formula; symmetry; case; theory; remark; lowest principal value of the elastic dipole difference, saddle point minus orientation-averaged ground state (positive = expansive) [eV]; intermediate principal value of the saddle-point elastic dipole tensor relative to the orientation-averaged ground state (positive = expansive) [eV]; highest principal value of the activation elastic dipole tensor (saddle point minus orientation-averaged ground state, positive for expansion) [eV]
θ-Al2O3; C2/m; Mo migration by the interstitial mechanism, path: the lowest for long-range travel along one line, charge +2; r²SCAN; "a rival form or path lies close; the supercell may bias an open shell's anisotropy; not checked against measurements"; -28.0; 7.4; 24.4